formula; symmetry; theory; remark; energy of mixing from SiO2 and GeO2 in the P6422 structure [meV/atom]
Si2GeO6; C222, no. 21; r2SCAN; doubtful: the cell and its end members may not have kept one structure; 3.121